Computed values

* bimolecular abstraction CuI + SiCl₃ → Cu + SiCl₃I in the gas phase: transition-state theory with Eckart tunneling on ωB97M-V//ωB97X-D3(BJ) (remark: not checked against measurements; overstated, as the saddle lies below the reactants) base-10 logarithm of the limiting high-pressure rate constant k∞ in cm³ molecule⁻¹ s⁻¹ at 100 °C -10.7, base-10 logarithm of the limiting high-pressure rate constant k∞ in cm³ molecule⁻¹ s⁻¹ at 200 °C -11.4, base-10 logarithm of the limiting high-pressure rate constant k∞ in cm³ molecule⁻¹ s⁻¹ at 300 °C -11.9, base-10 logarithm of the limiting high-pressure rate constant k∞ in cm³ molecule⁻¹ s⁻¹ at 400 °C -12.3
* NbC in #225, Taᵢ defect: RPBE on r2SCAN geometries (remark: not checked against measurements; the ideal crystal is unstable in this method; it pushes an atom of Nb off its site) Ta defect formation energy (reference: elemental bulk Ta) 9.79 eV
* Pca2_1 HfO₂:Ca with 3.12% Ca on the cation sublattice and 1.56% compensating plus 3.12% uncompensated V_O on the O sublattice, σ = 0, Hf₃₁CaO₆₁ SQS (one configuration), homogeneous P reversal through P4_2/nmc: HSE06 on r2SCAN+rVV10 geometries calculated bandgap (at the transition state) 2.46 eV
* Si(110):H (1 H per top Si) + 3.2 HF/nm², recoil ejection of SiH2F from the surface, COM kick to SiH₂F along the outward normal, E_recoil = 5.3 eV, 1 Si-Si bond to slab, group's Si at depth 0.95 Å from topmost atom, A_cell = 1.25 nm², T = 0 K, one run: r2SCAN molecular dynamics SiH₂F displacement along the outward normal at t = 11.8 fs 0.530 angstrom, SiH₂F displacement along the outward normal at t = 23.8 fs 1.01 angstrom, SiH₂F displacement along the outward normal at t = 38.8 fs 1.53 angstrom, SiH₂F displacement along the outward normal at t = 55.3 fs 2.01 angstrom, SiH₂F displacement along the outward normal at t = 77.8 fs 2.52 angstrom, SiH₂F displacement along the outward normal at t = 109.3 fs 3.01 angstrom
* non-crystalline In–Ga–Zn oxide with [In]:[Ga]:[Zn] = 1:1:2, O atom (bonded to 3 In and 1 Zn; 3.58 Å from the defect) at interstitial H (charge -1; as a hydroxyl; nearest metals Zn at 2.5 Å, Zn at 2.6 Å, Ga at 2.7 Å, In at 2.9 Å and Zn at 3.0 Å): LAK on r2SCAN geometries (remark: such values missed their lab check; a learned potential made the glass; metals trap two of the electrons, and in HSE06 such forms are almost never as stable as charge +1; includes a lasting rearrangement of the glass) electric quadrupole coupling constant C_Q of the O-17 nucleus -2.53 MHz
* the reaction 5 Al(CH3CH(CH2)CH3)3(g) + Ni(tmeda)Cl2(g) → NiAl3(s) + 2 AlCl(g) + 11 CH3C(CH2)CH3(g) + 6 CH3CCH(g) + C2H2(g) + 2 HCN(g) + 35/2 H2(g), tmeda: tetramethylethylenediamine: optB88-vdW//rev-vdW-DF2 (remark: this method missed its lab check, putting depositions too far uphill) E_elec(products) − E_elec(reactants) 31.10 eV, Gibbs free energy of reaction at 200 °C and 1 bar partial pressure of each gas 2.59 eV, Gibbs free energy of reaction at 300 °C and 1 bar partial pressure of each gas -2.31 eV, Gibbs free energy of reaction at 400 °C and 1 bar partial pressure of each gas -7.24 eV
* clean Pd(111) surface, C atom (bonded to 3 H and N; one of 6 alike) of intact adsorbed HfCp(NMe2)3, adsorption density 0.95 nm⁻²: RPBE ΔSCF on r2SCAN+rVV10 geometries (remark: not checked against measurements) C 1s CLS (ref.: C bonded to 3 H and N in HfCp(NMe2)3 gas, WF of adsorbate-free surface added) -0.29 eV
* non-crystalline Ga-Zn oxide of metal composition Ga:Zn = 1:2, Zn atom (bonded to 4 O; 3.48 Å from the defect) at an O vacancy holding one H (charge -1; as H on metal; the missing O was bonded to 1 Ga and 3 Zn; nearest metals Zn at 1.8 Å, Zn at 1.9 Å, Ga at 2.3 Å, Zn at 2.4 Å and Zn at 3.3 Å): r²SCAN (remark: not checked against measurements; a learned potential made the glass; metals trap two of the electrons, and in HSE06 such forms are almost never as stable as charge +1; includes a lasting rearrangement of the glass; without the cell's charged background, about 0.2 eV higher per unit of positive charge; with the core hole its sign may differ) Zn 1s XPS binding energy shift (initial-state approximation) referenced to the mean of all Zn sites in the defect-free film -0.10 eV, initial-state Zn 1s core-level binding energy shift relative to the same atom in the defect-free structure -0.19 eV